Formula & Space group & Method & Remark & Magnetization M [μ_B/atom] \\
\hline
Ga2P4SnZn & No. 82 & r²SCANh & - & 0.0 \\
Ca2Mn3O8 & No. 166 & HSE & the magnetic order is undecided & 0.7 \\
HfO (hafnium monoxide) & No. 189 & r²SCAN & - & 0.0 \\
As9Si13 & No. 10 & r²SCAN & - & 0.0 \\
MgCu3Zn2 & P4/mmm & r²SCAN & - & 0.0 \\
SrBi2O6 & P-31m & r²SCAN & - & 0.0 \\
In2AlSb3 & I-4m2 & r²SCAN+rVV10 & - & 0.0 \\
AgAsSe & No. 33 & r²SCAN & - & 0.0 \\
BeCu2O4Si & No. 7 & r²SCAN & - & 0.0 \\
Ba3O7PdSc2 & No. 123 & r²SCAN & - & 0.0 \\
KBa4Be4Nb2O6(BO3)4ICl2 & P42nm & r²SCAN & - & 0.0 \\
KPOF5 & P-1 & r²SCAN+rVV10 & - & 0.0 \\
AlBe6F30H4K6NNa4Tl4 & No. 8 & r²SCAN+rVV10 & - & 0.0 \\
MgO8TiV2 & No. 2 & r²SCAN+U & - & 0.0 \\
AlLaN2 & No. 122 & r²SCAN+rVV10 & - & 0.0 \\
MnO4Rh2 & No. 62 & r²SCAN+U & - & 0.0 \\
AlGeLiO4 & No. 74 & HSE & - & 0.0 \\
STe7 & No. 154 & r²SCAN+rVV10 & - & 0.0 \\
GaHfIr2 & No. 225 & GGA-PBEsol & the magnetic order is undecided & 0.1 \\
Ca2SnO4 & Pbam & r²SCAN+rVV10 & - & 0.0 \\
ScZrN2 & P4/mmm & r²SCAN & - & 0.0 \\
InN (indium nitride) & No. 61 & r²SCAN & - & 0.0 \\
KBiO3 (potassium bismuthate) & No. 63 & HSE & - & 0.0 \\
BaCuScTe3 & No. 63 & r²SCAN & - & 0.0 \\